Simulation summary

The (Vac_Sr + Hᵢ) complex in antiferrodistortive SrTiO₃ (charge -1, atom: Sr with 12 O at 2.67 to 2.86 Å, 3.9 Å from the defect) was studied in PBEsol ΔSCF on r2SCAN geometries (remark: such values missed their lab check, which had only other elements), where its core-level Sr 3d binding-energy shift (relative to the perfect crystal) equals 0.10 eV.